w-AlN, zinc incorporated on the aluminum sublattice adjacent to titanium incorporated on the aluminum sublattice (ZnAl–TiAl), charge -1, spin 1/2, about Cs symmetry, nucleus: Al with 4 N at 1.84 to 1.90 Å, 3.12 Å from the atom with the most spin, mean of 2 alike; HSE (remark: the isotropic part lacks core polarization); isotropic ²⁷Al HFCC 6.14 MHz; axial part b of the aluminum-27 hyperfine interaction (A∥ = A_iso + 2b) 0.87 MHz
α-Al2O3, zinc incorporated on the aluminum sublattice adjacent to carbon incorporated on the oxygen sublattice (ZnAl–CO), charge 0, spin 1/2, about C1 symmetry, nucleus: Al with 5 O at 1.80 to 2.03 Å and 1 C at 2.00 Å, 2.0 Å from the atom with the most spin; PBEsol on HSE06 geometries (remark: this charge is never the stable one; the isotropic part lacks core polarization); isotropic ²⁷Al HFCC 20.4 MHz; axial part b of the aluminum-27 hyperfine interaction (A∥ = A_iso + 2b) 5.17 MHz